| Crystal | Space group | Case | Functional | Remark | net magnetic moment μ [μB per atom] |
|---|---|---|---|---|---|
| FeNi2Ge | #123 | (001) biaxial strain, ε_∥ = +2%, ε_⊥ = 0 | GGA-PBE | not the ground state | 0.6 |
| ZrVTe8 | #89 | uniaxial [110] strain of +1%, laterally clamped | GGA-PBEsol | - | 0.1 |
| Fe5Pt2Ni3 | P4/mmm | +1% biaxial strain in the (001) plane, other dimensions held | GGA-PBEsol | - | 1.6 |
| Ba2FeTaO6 | #225 | - | GGA-PBEsol | - | 0.5 |